Calculated properties

Q: What does HSE06 on r2SCAN geometries give for an O atom (bonded to 2 In and 1 Ga; 2.74 Å from the defect) at an O vacancy (charge +2; the missing O was bonded to 1 In, 1 Ga and 1 Zn; nearest metals In at 2.1 Å, Ga at 2.3 Å, Zn at 2.4 Å, In at 3.0 Å and In at 3.4 Å) in InGaZnO4 in the amorphous state (remark: such values missed their lab check; a learned potential made the glass)?
A: The ¹⁷O C_Q is 3.14 MHz.